ordered Hf0.5Zr0.5O2 (P-1, no. 2), Hf-site Ag, chemically ordered alloy by DD-RSH-CAM -> d_min(Ag–O), q = -3 2.26 Å, Ag off-site displacement, q = -3 0.11 Å